First-principles data

PW91 run on TiWAl6 (space group P4/mmm), -0.8% biaxial strain in the (001) plane finished: volume = 15 Å^3/atom
DFT-PBE run on trigonal HfZr₂O₆ (space group #164), at 5 GPa finished: orientationally averaged effective hole mass (harmonic average) = 0.716 mₑ